First-principles data

low-density amorphous InGaZnO4 (4.75 g/cm³), O atom (bonded to 4 Zn; 3.15 Å from the defect) at interstitial H (charge +1; as a hydroxyl; nearest metals Ga at 2.2 Å, Zn at 2.3 Å, Zn at 2.4 Å, In at 3.1 Å and Ga at 3.1 Å) by DFT-r2SCAN (remark: such values missed their lab check; a learned potential made the glass; includes a lasting rearrangement of the glass) -> ¹⁷O quadrupolar coupling constant C_Q 2.30 MHz, quadrupole asymmetry parameter η 0.15